Simulation summary

Task: estimate the r²SCAN result for ZrOsSi (zirconium osmium silicide) [#62].
Answer: density 10.58 g/cm³, energy above competing phases 5 meV/atom, cohesive energy 7.07 eV/atom and states at Fermi level 0.13 per eV per atom